First-principles data

When the V_O–Nb_Hf complex in monoclinic hafnium(IV) oxide in P2_1/c (charge -2, spin 1/2, on the O site with 4 Hf at a mean 2.20 Å, about C1 symmetry, nucleus: O with 3 Hf at 2.03 to 2.15 Å, 3.5 Å from the atom with the most spin) is calculated with HSE06, the isotropic hyperfine interaction with the oxygen-17 nucleus is -7.90 MHz, the ¹⁷O anisotropic HFCC A_aniso (A∥ = A_iso + 2A_aniso) is -2.96 MHz, the oxygen-17 quadrupole coupling constant (QCC) is 0.97 MHz, the η is 0.88, the atomic spin population (Voronoi partitioning) is 0.028 electrons and the s-projected spin magnetization within the atom's PAW sphere is 0.001 electrons.
We ran HSE06 on Y on Al's site next to Zr on Al's site in alpha-Al2O3 in R-3c (charge 0, spin 1/2, about C3 symmetry, nucleus: O with 3 Al at 1.81 to 1.96 Å and 1 Y at 2.08 Å, 4.07 Å from the atom with the most spin, mean of 3 alike) and found that its isotropic hyperfine interaction with the oxygen-17 nucleus is -1.52 MHz, its ¹⁷O anisotropic HFCC A_aniso (A∥ = A_iso + 2A_aniso) is -0.65 MHz, its oxygen-17 quadrupole coupling constant (QCC) is 3.30 MHz, its η is 0.75, its atomic spin population (Voronoi partitioning) is 0.005 electrons and its p-projected spin magnetization within the atom's PAW sphere is 0.002 electrons.
When Fe on Hf's site in HfZrO4 in Pc (polar orthorhombic phase, Hf and Zr in alternate (001) planes, charge +1, spin 5/2, about C1 symmetry, nucleus: O with 2 Hf at 2.02 to 2.21 Å and 1 Zr at 2.16 Å, 4.0 Å from the atom with the most spin) is calculated with DD-PBE0 on HSE06 geometries (remark: a lower, rearranged state exists), the isotropic hyperfine interaction with the oxygen-17 nucleus is -2.75 MHz, the ¹⁷O anisotropic HFCC A_aniso (A∥ = A_iso + 2A_aniso) is -2.87 MHz, the oxygen-17 quadrupole coupling constant (QCC) is 1.86 MHz and the atomic spin population (Voronoi partitioning) is 0.079 electrons.
When the Ti_Zr–N_O complex in monoclinic zirconium(IV) oxide (charge 0, spin 1/2, on the O site with 3 Zr at a mean 2.09 Å, about C1 symmetry, nucleus: O with 3 Zr at 2.05 to 2.16 Å, 2.83 Å from the atom with the most spin) is calculated with r2SCAN on HSE06 geometries (remark: this charge is never the stable one; in a test radical the isotropic part was over 25% off the all-electron value), the isotropic hyperfine interaction with the oxygen-17 nucleus is -6.60 MHz and the ¹⁷O anisotropic HFCC A_aniso (A∥ = A_iso + 2A_aniso) is -4.41 MHz.
When Zn_La in hexagonal lanthanum sesquioxide in P-3m1 (charge 0, spin 1/2, about Cs symmetry, nucleus: O with 4 La at 2.38 to 2.46 Å, 2.97 Å from the atom with the most spin, mean of 2 alike) is calculated with HSE06 (remark: a lower, rearranged state exists), the isotropic hyperfine interaction with the oxygen-17 nucleus is -2.33 MHz, the ¹⁷O anisotropic HFCC A_aniso (A∥ = A_iso + 2A_aniso) is -3.65 MHz, the oxygen-17 quadrupole coupling constant (QCC) is -0.67 MHz, the η is 0.19, the atomic spin population (Voronoi partitioning) is 0.019 electrons and the p-projected spin magnetization within the atom's PAW sphere is 0.018 electrons.
When Al on Ge's site next to a vacancy of O in alpha-quartz GeO2 in P3121 (charge 0, spin 1/2, about C1 symmetry, nucleus: O with 2 Ge at 1.74 Å, 4.43 Å from the atom with the most spin) is calculated with DD-PBE0 on HSE06 geometries, the isotropic hyperfine interaction with the oxygen-17 nucleus is -6.97 MHz, the ¹⁷O anisotropic HFCC A_aniso (A∥ = A_iso + 2A_aniso) is -0.95 MHz, the oxygen-17 quadrupole coupling constant (QCC) is -7.67 MHz and the atomic spin population (Voronoi partitioning) is 0.006 electrons.
When the V_O–Ag_Zn complex in zincite (zinc monoxide) (charge +2, spin 1/2, about Cs symmetry, nucleus: O with 3 Zn at 1.98 to 2.01 Å and 1 Ag at 2.13 Å, 2.13 Å from the atom with the most spin) is calculated with HSE06, the isotropic hyperfine interaction with the oxygen-17 nucleus is -57.4 MHz, the ¹⁷O anisotropic HFCC A_aniso (A∥ = A_iso + 2A_aniso) is -42.7 MHz, the oxygen-17 quadrupole coupling constant (QCC) is -4.96 MHz, the η is 0.06, the atomic spin population (Voronoi partitioning) is 0.257 electrons and the s-projected spin magnetization within the atom's PAW sphere is 0.009 electrons.
When the Y_Hf–P_Si complex in zircon-type hafnium(IV) silicate (charge +1, spin 1/2, about Cs symmetry, nucleus: O with 1 Si at 1.63 Å and 2 Hf at 2.13 to 2.26 Å, 2.7 Å from the atom with the most spin, mean of 2 alike) is calculated with HSE06, the isotropic hyperfine interaction with the oxygen-17 nucleus is -5.19 MHz, the ¹⁷O anisotropic HFCC A_aniso (A∥ = A_iso + 2A_aniso) is -7.53 MHz, the oxygen-17 quadrupole coupling constant (QCC) is -2.52 MHz, the η is 0.76, the atomic spin population (Voronoi partitioning) is 0.042 electrons and the s-projected spin magnetization within the atom's PAW sphere is 0.001 electrons.
We ran HSE06 on In on Ga's site next to a vacancy of O in beta-Ga2O3 in C2/m (charge +1, spin 1/2, on the Ga site with 4 O at a mean 1.84 Å and the O site with 3 Ga at a mean 1.91 Å, about Cs symmetry, nucleus: O with 3 Ga at 1.85 to 1.90 Å, 3.37 Å from the atom with the most spin, mean of 2 alike) (remark: this charge is never the stable one) and found that its isotropic hyperfine interaction with the oxygen-17 nucleus is -17.3 MHz, its ¹⁷O anisotropic HFCC A_aniso (A∥ = A_iso + 2A_aniso) is -3.03 MHz, its oxygen-17 quadrupole coupling constant (QCC) is 6.97 MHz, its η is 0.21, its atomic spin population (Voronoi partitioning) is 0.024 electrons and its s-projected spin magnetization within the atom's PAW sphere is 0.002 electrons.
When the Al_Sn–Al_Sn complex in cassiterite (tin(IV) oxide) (charge -1, spin 1/2, about Cs symmetry, nucleus: O with 2 Al at 2.11 to 2.16 Å and 1 Sn at 2.21 Å, with the most spin) is calculated with r2SCAN on HSE06 geometries (remark: in a test radical the isotropic part was over 25% off the all-electron value), the isotropic hyperfine interaction with the oxygen-17 nucleus is -98.5 MHz and the ¹⁷O anisotropic HFCC A_aniso (A∥ = A_iso + 2A_aniso) is -119 MHz.